| compound | space group | method | remark | average Fermi velocity [10⁵ m/s] |
|---|---|---|---|---|
| trigonal Au2CuSn | P3m1 | GGA-PBEsol | doubtful | 8.541 |
| L10 AuCu | P4/mmm | DFT-LDA | doubtful | 10.79 |